| formula | case | theory | remark | result |
|---|---|---|---|---|
| a-HfO2 slab with 6.7 surface OH per nm² | reaction Hf(NEtMe)4 → HfC12H32N4(H)* (in which the surface's O-H bond parts, with what it took from the surface in brackets; Hf(NEtMe)4 = tetrakis(ethylmethylamido)hafnium) at a full inhibitor layer of ethanol (bound by EtOH + OH* → C2H5O* + H2O; 5.9 per nm²), less one molecule per cell,, supercell area of 1.19 nm² | HSE06-D3(BJ)//r²SCAN+rVV10 | not checked against measurements; a product has no bond to the surface, and might desorb; one patch of a glass that a learned potential made | reaction energy to the adsorbed products, relative to the separated reactants -0.47 eV |
| Cu2O(100) with 5.6 bridging OH per nm² (a model of copper's native oxide), carrying the product of Mo(C6H6)2 → C12H11Mo* + H* (by C-H scission) | reaction Mo(C6H6)(C6H5)* + H2 → Mo(C6H5)(H2)* + C6H6 (with the co-reactant's H-H bond parted), supercell area of 1.43 nm² | optB88-vdW//r²SCAN+rVV10 | not checked against measurements; the precursor's own reaction is doubtful | net reaction energy with reactants and products at infinite separation 1.41 eV |
| clean Ru(0001) | reaction RuO4 → RuO3* + O* at a full inhibitor layer of butyltrihydroxysilane (bound by Si(nBu)(OH)3 → SiC4H11O3* + ½ H2; 5.1 per nm²), supercell area of 1.57 nm² | rev-vdW-DF2//r²SCAN+rVV10 | not checked against measurements; other bonds change too | reaction energy to the adsorbed products, relative to the separated reactants -3.57 eV |
| TiN(111), with a full layer of O in the places of the next N, and H on one O in three, carrying the product of O-H* + Mo(MeCp)(CO)2(NO) → O-Mo(CO)2(NO)* + MeCpH | reaction Mo(CO)2(NO)* + H2 → Mo(CO)(NO)(H2)* + CO, supercell area of 0.93 nm² | RPBE//r²SCAN+rVV10 | not checked against measurements | reaction energy to the adsorbed products, relative to the separated reactants 1.20 eV; net reaction energy with reactants and products at infinite separation 1.15 eV; product desorption energy -0.05 eV |
| GaN(0001) with 75% of the surface Ga atoms bearing OH and 25% bearing H2O | reaction O-H* + RuO4 → O-RuO3(OH)*, supercell area of 1.05 nm² | r²SCAN+rVV10 | not checked against measurements; other bonds change too; the polar slab has an unscreened field; the slab has a lower form | energy change from isolated reactants to adsorbed products, surface annealed 0.28 eV |
| NiAl(110) (clean surface) | reaction Ru(EtCp)2 → C14H17Ru* + H* (by C-H scission; Ru(EtCp)2 = bis(ethylcyclopentadienyl)ruthenium), supercell area of 0.92 nm² | optB88-vdW//r²SCAN+rVV10 | not checked against measurements | reaction energy to the adsorbed products, relative to the separated reactants -0.41 eV |
| clean W(110) | reaction HfCl4 → HfCl3* + Cl* at a full inhibitor layer of 1-octanethiol (bound by OctSH → C8H17S* + ½ H2; 6.1 per nm²), supercell area of 1.48 nm² | optB88-vdW//r²SCAN+rVV10 | not checked against measurements | reaction energy to the adsorbed products, relative to the separated reactants 3.06 eV |
| wurtzite CoO(0001) with 5.7 bridging OH per nm² (a model of native cobalt oxide) | reaction O-H* + Ru(PhEt)(Et-chd) → O-Ru(PhEt)(Et-chd·H)* (Ru(PhEt)(Et-chd) = (1-ethyl-1,4-cyclohexadiene)(ethylbenzene)ruthenium), supercell area of 1.40 nm² | HSE06-D3(BJ)//r²SCAN+rVV10 | not checked against measurements | reaction energy to the adsorbed products, relative to the separated reactants -0.18 eV |
| bare cubic TaN(100), distorted | reaction Ru(EtCp)(dmpd) → C14H19Ru* + H* (by C-H scission, with the H going to the surface's N; Ru(EtCp)(dmpd) = (2,4-dimethylpentadienyl)(ethylcyclopentadienyl)ruthenium), supercell area of 1.54 nm² | RPBE//r²SCAN+rVV10 | not checked against measurements; a structure isn't fully relaxed; its electronic state is in doubt; the ideal slab's distortion is peculiar to this cell | energy change from isolated reactants to adsorbed products, surface annealed 0.84 eV |
| native oxide of molybdenum, modeled as amorphous MoO3 with 4.1 OH per nm² | reaction Mo(PhEt)2 → C16H19Mo* + H* (by C-H scission; Mo(PhEt)2 = bis(ethylbenzene)molybdenum), supercell area of 1.46 nm² | r²SCAN+rVV10 | not checked against measurements; one patch of a glass that a learned potential made | reaction energy to the adsorbed products, relative to the separated reactants -1.03 eV |
| clean Cu(111) | reaction HfCp2Me2 → HfC11H13* + CH3* (HfCp2Me2 = bis(cyclopentadienyl)dimethylhafnium) at a full inhibitor layer of acetic acid (bound by AcOH → C2H3O2* + ½ H2; 6.7 per nm²), less one molecule per cell,, supercell area of 1.48 nm² | r²SCAN+rVV10 | not checked against measurements; the inhibitors move aside, over an unknown barrier | reaction energy to the adsorbed products, relative to the separated reactants -0.49 eV |
| β-Si3N4(0001) with 6.0 OH and 6.0 NH per nm², carrying the product of Mo(cht)(CO)3 → Mo(cht)(CO)2* + CO | reaction Mo(cht)(CO)2* + H2 → Mo(cht)(CO)(H2)* + CO, supercell area of 1.50 nm² | rev-vdW-DF2//r²SCAN+rVV10 | not checked against measurements; the precursor's own reaction is doubtful; the slab has a lower form | reaction energy to the adsorbed products, relative to the separated reactants 1.45 eV; net reaction energy with reactants and products at infinite separation 1.46 eV; product desorption energy 0.02 eV |
| a-SiO2 slab with 4.1 surface OH per nm² | reaction O-[C5H10F3Si]* + MoO2Cl2 → O-MoOCl2(O[C5H10F3Si])* at a full inhibitor layer of (dimethylamino)dimethyl(3,3,3-trifluoropropyl)silane (bound by SiMe2(C2H4CF3)(NMe2) + H* → SiC5H10F3* + C2H7N; 2.1 per nm²), supercell area of 1.45 nm² | HSE06-D3(BJ)//r²SCAN+rVV10 | not checked against measurements; one patch of a glass that a learned potential made; the slab has a lower form | reaction energy to the adsorbed products, relative to the separated reactants -0.27 eV |
| bare NiSi(010), in the setting Pnma, whose b is the shortest axis | reaction Hf(NMe2)4 → Hf(NMe2)3* + NMe2* (Hf(NMe2)4 = tetrakis(dimethylamido)hafnium) at a full inhibitor layer of aniline (bound by aniline → C6H6N* + H*; 2.7 per nm²), less one molecule per cell,, 1.13 nm² cell | optB88-vdW//r²SCAN+rVV10 | not checked against measurements; the slab has a lower form | reaction energy to the adsorbed products, relative to the separated reactants -1.27 eV |
| disordered RuO2 on Ru(0001) with an OH density of 3.8 nm⁻² (ruthenium native-oxide model) | reaction Hf(NMe2)4 → C8H23HfN4* + H* (by C-H scission; Hf(NMe2)4 = tetrakis(dimethylamido)hafnium) at a full inhibitor layer of butanethiol (bound by BuSH + OH* → C4H9S* + H2O; 3.8 per nm²), supercell area of 1.57 nm² | r²SCAN+rVV10 | not checked against measurements; its electronic state is in doubt; one patch of a glass that a learned potential made | reaction energy to the adsorbed products, relative to the separated reactants -0.11 eV |
| amorphous Ta2O5 with 4.7 OH per nm², carrying the product of O-H* + Mo(C6H6)2 → O-Mo(C6H6)(C6H6·H)* | reaction Mo(C6H6)(C6H6·H)* + H2 → Mo(C6H6·H)(H2)* + C6H6 (with the co-reactant's H-H bond parted), 1.27 nm² cell | optB88-vdW//r²SCAN+rVV10 | not checked against measurements; one patch of a glass that a learned potential made; the slab has a lower form | net reaction energy with reactants and products at infinite separation 1.15 eV |
| AlN(0001), with NH2 on three in four of the top Al atoms and NH3 on the rest, carrying the product of N-H* + Ru(cymene)(chd) → N-Ru(cymene)(chd·H)* | reaction Ru(cymene)(chd·H)* + H2 → Ru(chd·H)(H2)* + cymene (with the co-reactant's H-H bond parted), supercell area of 1.00 nm² | optB88-vdW//r²SCAN+rVV10 | not checked against measurements; the polar slab has an unscreened field; the precursor's own reaction is doubtful; the reference surface relaxed to a lower form | reaction energy to the adsorbed products, relative to the separated reactants -1.03 eV; net reaction energy with reactants and products at infinite separation -0.12 eV; product desorption energy 0.92 eV |
| amorphous Si2N2O with 1.7 NH2, 3.4 OH and 3.4 NH per nm² | reaction N-H* + Ru(PhEt)(Et-chd) → N-Ru(Et-chd)(PhEt·H)* (Ru(PhEt)(Et-chd) = (1-ethyl-1,4-cyclohexadiene)(ethylbenzene)ruthenium), 1.18 nm² cell | r²SCAN+rVV10 | not checked against measurements; its edge-sharing tetrahedra may be unusually reactive; one patch of a glass that a learned potential made; the slab has a lower form | reaction energy to the adsorbed products, relative to the separated reactants 0.26 eV |
| bare Mo(110) | reaction [O]* + MoOF4 → F* + [O]MoOF3* at a full inhibitor layer of acetic acid (bound by AcOH → C2H3O* + O* + ½ H2; 3.9 per nm²), 1.54 nm² cell | r²SCAN+rVV10 | not checked against measurements; what leaves is a radical | net reaction energy with reactants and products at infinite separation 3.74 eV |
| bare C54-TiSi2(001) | reaction HfCp(OMe)3 → Hf(OMe)3* + C5H5* (HfCp(OMe)3 = (cyclopentadienyl)trimethoxohafnium), 1.57 nm² cell | r²SCAN+rVV10 | not checked against measurements; other bonds change too; the slab has a lower form | reaction energy to the adsorbed products, relative to the separated reactants -3.21 eV |
| a-Al2O3 surface covered with fluorine at 7.2 atoms/nm² | reaction RuCp2 → Ru(C5H5)* + C5H5* (RuCp2 = bis(cyclopentadienyl)ruthenium), supercell area of 1.11 nm² | optB88-vdW//r²SCAN+rVV10 | not checked against measurements; a structure isn't fully relaxed; one patch of a glass that a learned potential made; the slab has a lower form | reaction energy to the adsorbed products, relative to the separated reactants 1.62 eV |
| amorphous WO3 with 4.1 OH/nm² (model of the native oxide on W) | reaction C6H11* + H2O → C6H12O + H* at a full inhibitor layer of 3-hexyne (bound by hexyne + H* → C6H11*; 2.7 per nm²), supercell area of 1.46 nm² | optB88-vdW//r²SCAN+rVV10 | r2SCAN+rVV10 missed its lab check on layers' densities and losses; one patch of a glass that a learned potential made | reaction energy to the adsorbed products, relative to the separated reactants 0.00 eV; net reaction energy with reactants and products at infinite separation 0.57 eV; product desorption energy 0.58 eV |
| rutile SnO2(110) terminated by 4.7 terminal and 4.7 bridging OH groups per nm² | reaction O-H* + MoF6 → O-MoF5* + HF, supercell area of 1.29 nm² | ωB97M-V//r²SCAN+rVV10 | not checked against measurements; other bonds change too; sensitive to the slab's thickness | reaction energy to the adsorbed products, relative to the separated reactants -1.09 eV; net reaction energy with reactants and products at infinite separation -0.38 eV; product desorption energy 0.72 eV |
| clean Co(0001) | reaction [C4H10O3P]* + HfCl4 → Cl* + [C4H10O3P]HfCl3* at a full inhibitor layer of butylphosphonic acid (bound by BuPO3H2 → PC4H10O3* + ½ H2; 5.4 per nm²), supercell area of 1.47 nm² | rev-vdW-DF2//r²SCAN+rVV10 | not checked against measurements | reaction energy to the adsorbed products, relative to the separated reactants 1.27 eV |
| hydroxylated hexagonal La2O3(0001) (10.0 OH/nm²) | reaction MoCl5 → MoCl4* + Cl* at a full inhibitor layer of butanethiol (bound by BuSH + OH* → C4H9S* + H2O; 5.8 per nm²), less one molecule per cell,, supercell area of 1.20 nm² | rev-vdW-DF2//r²SCAN+rVV10 | not checked against measurements; other bonds change too; the inhibitors move aside, over an unknown barrier; the slab has a lower form; the surface has many forms, and lower ones may exist | reaction energy to the adsorbed products, relative to the separated reactants -0.04 eV |